Simulation summary

anatase TiO2, (112) film at -1% biaxial strain, space group C2/c by DFT-PBEsol (remark: not checked against measurements) => wavenumber of the lowest-lying optic mode at the Brillouin-zone centre (24-atom cell, no LO–TO splitting) 69 1/cm, frequency of the hardest optical Γ mode in the 24-atom cell with no LO-TO correction 815 1/cm